Computed values

MgTa4Rh5(101) surface [P4/mmm, tetragonal], 11.4 Å slab by LDA (remark: doubtful: it includes the strain energy of another functional's geometry) → γ_surf 2.73 J m-2
Ag7Al(100) surface [I4/mmm, tetragonal], 4.0 Å slab by r2SCAN+SOC (remark: doubtful: it includes the strain energy of another functional's geometry) → γ_surf 1.05 J m-2
Mg3Ag3Zn2(100) surface [Immm, orthorhombic], 8.3 Å slab by HSE06 (remark: doubtful: it includes the strain energy of another functional's geometry) → γ_surf 0.98 J m-2
Cs2PbZn2S4(010) surface [C2/m, monoclinic], 8.1 Å slab by r2SCAN+SOC (remark: doubtful: it includes the strain energy of another functional's geometry) → γ_surf 0.30 J m-2